| Crystal | Case | Theory | Remark | Initial mean ICOHP of intact Ge–Ge backbonds, surface Ge later bonded to 1 added Cl [eV] | Mean ICOHP of remaining germanium–germanium back bonds after the modification at surface Ge attached to 1 added Cl [eV] |
|---|---|---|---|---|---|
| Ge(110)-H surface (one H on each top Ge atom) at an adsorbed HCl coverage of 1.5 per nm² | cell area 1.36 nm² | r2SCAN+rVV10 | a rebuilt layer, which a real surface needn't reach; from a provisional projection | -5.32 | -5.36 |